Calculated properties

- SiH2CH3* on CsCl-structured RuSi(110), Ru/Si-terminated, precovered with 14.4 Si nm⁻², in-plane cell area 0.97 nm²: rev-vdW-DF2 (remark: the surface itself rearranges) shortest Si_ads–Si_surf distance 2.36 angstrom, d_C–H of the adsorbed species 1.10 angstrom, d_C–Si of the adsorbed species 1.89 angstrom, d_Si–H of the adsorbed species 1.50 angstrom
- SiH2CH3(ads) on Si-terminated t-MoSi2(112) (F precoverage = 16.9 nm⁻²), in-plane cell area 1.24 nm²: rev-vdW-DF2 (remark: the surface itself rearranges; the layer rearranges into a higher form than its reference, and a lower one may exist; an adsorbed state may be short-lived; the layer has a lower arrangement that the search missed; may include a further rebuilding of the surface) shortest Si_ads–Si_surf distance 2.44 angstrom, d_C–H of the adsorbed species 1.10 angstrom, d_C–Si of the adsorbed species 1.88 angstrom, d_Si–H of the adsorbed species 1.49 angstrom